DFT results

Formula & Symmetry & Case & Functional & Remark & Result & experimental value \\
\hline
ordered Ge₀.₂₅Si₀.₇₅ & P4̄m2, no. 115 & - & PBEsol on HSE06 bands + SOC & doubtful & isotropically averaged electron mobility μe at room temperature 1252 cm²/Vs; electron mobility in the ab plane at room temperature 1709 cm²/Vs; c-axis electron mobility μn (300 K) 337.2 cm²/Vs; μe along the stress axis at room temperature 1709 cm²/Vs; electron mobility μe at room temperature averaged over directions normal to the stress axis 1023 cm²/Vs; Tr(μh)/3 at room temperature 983.6 cm²/Vs & - \\
GaSc₂N₃ & P3̄m1, no. 164 & biaxially strained by +1% in the (0001) plane & PBEsol on HSE06 bands + SOC & - & isotropically averaged electron mobility μe at room temperature 333.6 cm²/Vs; mean electron mobility in the plane of strain at room temperature 337.2 cm²/Vs; electron mobility perpendicular to the strained plane at room temperature 326.5 cm²/Vs; Tr(μh)/3 at room temperature 191.5 cm²/Vs; mean mobility of holes parallel to the strained plane at room temperature 75.00 cm²/Vs; hole mobility perpendicular to the strained plane at room temperature 424.6 cm²/Vs & - \\
AlGaB₂P₄ & Amm2, no. 38 & - & PBEsol on HSE06 bands + SOC & - & isotropically averaged electron mobility μe at room temperature 249.1 cm²/Vs; Tr(μh)/3 at room temperature 596.4 cm²/Vs & - \\
zinc-blende MgSe & F-43m & - & PBEsol on HSE06 bands + SOC & - & isotropically averaged electron mobility μe at room temperature 313.1 cm²/Vs; mean electron mobility in the plane of strain at room temperature 313.1 cm²/Vs; electron mobility perpendicular to the strained plane at room temperature 313.1 cm²/Vs; Tr(μh)/3 at room temperature 15.25 cm²/Vs; mean mobility of holes parallel to the strained plane at room temperature 15.25 cm²/Vs; hole mobility perpendicular to the strained plane at room temperature 15.25 cm²/Vs & - \\
B3P2Sb & P3m1 & +1.5% biaxial strain in the (0001) plane & PBEsol on HSE06 bands + SOC & - & isotropically averaged electron mobility μe at room temperature 547.9 cm²/Vs; mean electron mobility in the plane of strain at room temperature 608.8 cm²/Vs; electron mobility perpendicular to the strained plane at room temperature 426.0 cm²/Vs; Tr(μh)/3 at room temperature 1993 cm²/Vs; mean mobility of holes parallel to the strained plane at room temperature 2642 cm²/Vs; hole mobility perpendicular to the strained plane at room temperature 693.8 cm²/Vs & - \\
InSc₂N₃ & P3̄m1, no. 164 & biaxially strained by -3.6% in the (0001) plane & PBEsol on HSE06 bands + SOC & - & isotropically averaged electron mobility μe at room temperature 288.3 cm²/Vs; mean electron mobility in the plane of strain at room temperature 309.9 cm²/Vs; electron mobility perpendicular to the strained plane at room temperature 245.3 cm²/Vs; Tr(μh)/3 at room temperature 309.7 cm²/Vs; mean mobility of holes parallel to the strained plane at room temperature 389.1 cm²/Vs; hole mobility perpendicular to the strained plane at room temperature 150.9 cm²/Vs & - \\
Al₂InN₃ & P3̄m1, no. 164 & under 9 GPa pressure & PBEsol on HSE06 bands + SOC & - & isotropically averaged electron mobility μe at room temperature 481.2 cm²/Vs; electron mobility in the ab plane at room temperature 453.6 cm²/Vs; c-axis electron mobility μn (300 K) 536.4 cm²/Vs; Tr(μh)/3 at room temperature 52.20 cm²/Vs; μh,ab (300 K) 35.04 cm²/Vs; c-axis hole mobility at room temperature 86.52 cm²/Vs & - \\
Al₂InScN₄ & P4̄m2, no. 115 & under 5 GPa pressure & PBEsol on HSE06 bands + SOC & - & isotropically averaged electron mobility μe at room temperature 664.5 cm²/Vs; electron mobility in the ab plane at room temperature 648.9 cm²/Vs; c-axis electron mobility μn (300 K) 695.8 cm²/Vs; Tr(μh)/3 at room temperature 33.73 cm²/Vs; μh,ab (300 K) 38.63 cm²/Vs; c-axis hole mobility at room temperature 23.92 cm²/Vs & - \\
CdGeN2 & I-42d & -0.8% biaxial strain in the (001) plane & PBEsol on HSE06 bands + SOC & - & isotropically averaged electron mobility μe at room temperature 866.4 cm²/Vs; mean electron mobility in the plane of strain at room temperature 888.3 cm²/Vs; electron mobility perpendicular to the strained plane at room temperature 822.5 cm²/Vs; Tr(μh)/3 at room temperature 22.20 cm²/Vs; mean mobility of holes parallel to the strained plane at room temperature 22.55 cm²/Vs; hole mobility perpendicular to the strained plane at room temperature 21.49 cm²/Vs & - \\
antifluorite distrontium silicide & - & biaxially strained by -0.8% in the (001) plane & PBEsol on HSE06 bands + SOC & - & isotropically averaged electron mobility μe at room temperature 68.31 cm²/Vs; mean electron mobility in the plane of strain at room temperature 65.81 cm²/Vs; electron mobility perpendicular to the strained plane at room temperature 73.30 cm²/Vs; Tr(μh)/3 at room temperature 19.52 cm²/Vs; mean mobility of holes parallel to the strained plane at room temperature 20.14 cm²/Vs; hole mobility perpendicular to the strained plane at room temperature 18.28 cm²/Vs & - \\
MgTe (magnesium telluride) & F4̄3m, no. 216 & - & PBEsol on HSE06 bands + SOC & - & isotropically averaged electron mobility μe at room temperature 436.3 cm²/Vs; mean electron mobility in the plane of strain at room temperature 436.3 cm²/Vs; electron mobility perpendicular to the strained plane at room temperature 436.3 cm²/Vs; Tr(μh)/3 at room temperature 30.56 cm²/Vs; mean mobility of holes parallel to the strained plane at room temperature 30.56 cm²/Vs; hole mobility perpendicular to the strained plane at room temperature 30.56 cm²/Vs & - \\
antifluorite dilithium sulfide & - & - & PBEsol on HSE06 bands + SOC & - & isotropically averaged electron mobility μe at room temperature 126.7 cm²/Vs & - \\
trigonal Se & P3121 & +0.8% biaxial strain in the (11-20) plane & PBEsol on HSE06 bands + SOC & - & isotropically averaged electron mobility μe at room temperature 321.6 cm²/Vs; mean electron mobility in the plane of strain at room temperature 375.5 cm²/Vs; electron mobility perpendicular to the strained plane at room temperature 213.7 cm²/Vs & unstrained Se (P3121): electron mobility = 2 cm²/(V s) (293 K) \\
ordered Ga₀.₅Al₀.₅N & P4/nmm, no. 129 & biaxially strained by +1.6% in the (001) plane & PBEsol on HSE06 bands + SOC & - & isotropically averaged electron mobility μe at room temperature 559.3 cm²/Vs; mean electron mobility in the plane of strain at room temperature 679.0 cm²/Vs; electron mobility perpendicular to the strained plane at room temperature 319.9 cm²/Vs; Tr(μh)/3 at room temperature 108.7 cm²/Vs; mean mobility of holes parallel to the strained plane at room temperature 104.4 cm²/Vs; hole mobility perpendicular to the strained plane at room temperature 117.2 cm²/Vs & Ga0.5Al0.5N (alloy, P63mc): electron mobility = 74 cm²/(V s) (film, 4.4e+18 carriers per cm³, n-type, Si-In co-doped); Ga0.5Al0.5N (alloy, wurtzite, P63mc): hole mobility = 2.7 cm²/(V s) (film, 2.2e+17 carriers per cm³, p-type, Mg-doped, on AlN/sapphire template) \\
YIn₂ScN₄ & R3m, no. 160 & - & PBEsol on HSE06 bands + SOC & - & isotropically averaged electron mobility μe at room temperature 197.4 cm²/Vs; electron mobility in the ab plane at room temperature 210.9 cm²/Vs; c-axis electron mobility μn (300 K) 170.3 cm²/Vs; Tr(μh)/3 at room temperature 109.0 cm²/Vs; μh,ab (300 K) 133.3 cm²/Vs; c-axis hole mobility at room temperature 60.36 cm²/Vs & - \\
SnGeSi₄ & I4̄m2, no. 119 & biaxially strained by -2.25% in the (001) plane & PBEsol on HSE06 bands + SOC & doubtful & isotropically averaged electron mobility μe at room temperature 1267 cm²/Vs; mean electron mobility in the plane of strain at room temperature 1060 cm²/Vs; electron mobility perpendicular to the strained plane at room temperature 1680 cm²/Vs; Tr(μh)/3 at room temperature 6916 cm²/Vs; mean mobility of holes parallel to the strained plane at room temperature 7048 cm²/Vs; hole mobility perpendicular to the strained plane at room temperature 6653 cm²/Vs & - \\